Simulation summary

Calculations on the (001) surface of FeGeO3 clinopyroxene (C2/c) (10.0 Å film) with r²SCAN yield a magnetization M of 0.80 Bohr magnetons per atom.

Calculations on the tetragonal AuAg4(110) surface (I4/mmm) (t_film = 8.1 Å) with r²SCAN yield a mean nearest-neighbour distance of 2.853 Å, a z_max − z_min of the slab's atomic positions of 6.086 Å and a minimum distance between any two atoms of 2.837 Å.

With MS1, we obtain for B2 PdAl (Pm-3m) (remark: doubtful) a D(E) averaged from about 0.4 eV below to about 0.4 eV above EF of 0.330 states/eV per atom.

With LDA, we obtain for the cubic Pd2ZnIn(110) surface (Fm-3m) (t_film = 6.7 Å) a surface formation energy of 1.23 J m⁻².

With r2SCAN+SOC, we obtain for the tetragonal MgY2Cu2(100) surface (P4/mbm) (t_film = 3.8 Å) a surface formation energy of 1.29 J m⁻².

Calculations on neutral Va_Ga (13-fold site) in orthorhombic HfV6Ga6 (Immm) (26 atoms/cell) with r²SCAN yield a mean outward displacement of first-shell atoms from the defect site of 0.001 Å and a largest host-atom relaxation distance of 0.084 Å.

Calculations on Al_Ta in α-Ta2C (1-in-18 replacement) with PET-OMAD-S (machine-learned potential) yield a ΔE_sub of 1.56 eV.

Calculations on the (010) surface of Ga3Al2P4Sb (Cm) (7.9 Å film) with HISS yield a calculated energy gap of 2.03 eV.

Calculations on the tetragonal CaAg2Zn2(100) surface (I4/mmm) (t_film = 6.2 Å) with PET-MAD-S 1.6 (machine-learned potential) yield a surface formation energy of 0.86 J m⁻².

Calculations on B_C in alpha-Nb2C (Pnma) (1-in-8 replacement) with HSE yield a ΔE_sub of 0.98 eV.

Calculations on Zr_V in triclinic CrV2S4 (P-1) (1-in-8 replacement) with MACE-MPA-0 (machine-learned potential) yield a ΔE_sub of -1.20 eV.

With GGA-PBEsol, we obtain for the tetragonal K2LaReN4(100) surface (I-4) (t_film = 12.1 Å) a conduction band minimum below the vacuum level of 1.87 eV.